Simulation summary

N12 gives Sr3Sc2O5S [P4/mmm] a calculated direct band gap of 3.446 eV.
hybrid DFT (HSE06) predicts that Pt<sub>3</sub>Au<sub>2</sub> [P-3m1] (under biaxial strain of +3% in the (11-20) plane, other dimensions fixed) has a density of electronic states g(E) within roughly 0.2 eV on either side of the Fermi level of 0.640 states/eV per atom, a ΔE vs. the undeformed cell of 37.21 meV per atom and a direction-averaged in-plane stress σ<sub>ip</sub> (positive for tension) of 11.48 GPa.
r2SCAN+rVV10 gives K<sub>2</sub>GeSeTe [P2<sub>1</sub>/m] a V/N of 35.3 A^3/atom.
DSH gives TaAsO<sub>5</sub> [P4/nmm] (under uniaxial strain of -2.4% in the [110] direction) a calculated direct band gap of 7.549 eV.
DFT (LDA) predicts that ordered In<sub>0.5</sub>Al<sub>0.5</sub>P [P-4m2] (remark: without LO-TO splitting) has a highest phonon wavenumber at q = 0 (without LO–TO splitting) of 431 cm^-1.
DFT-PBEsol predicts that BaAgAsO<sub>4</sub> [Cmcm] has a directional harmonic mean hole mass ⟨1/m<sub>h</sub>*⟩⁻¹ of 1.578 m_e.
DFT (r2SCAN) predicts that Mg3V2O8 [Cmce] (+2.4% uniaxial strain along [001]) has a V/N of 11.1 A^3/atom.
AM05 gives CsAlSe<sub>3</sub> [Cc] (+1.6% biaxial strain parallel to (001)) a calculated bandgap energy of 1.70 eV.
r2SCAN+SOC gives Na<sub>2</sub>ScInCl<sub>6</sub> [R3] a directional harmonic mean hole mass ⟨1/m<sub>h</sub>*⟩⁻¹ of 2.945 m_e.
vdW-DF2 predicts that TiVCSi [Pmm2] has a V/N of 13.5 A^3/atom.
DFT-PBEsol predicts that Sc<sub>2</sub>HfCu [P4/mmm] (under uniaxial strain of +1% in the [001] direction) has a V/N of 19.4 A^3/atom.
DFT (r2SCAN) predicts that InGa<sub>5</sub>B<sub>2</sub>Sb<sub>8</sub> [R3m] has a V/N of 26.9 A^3/atom.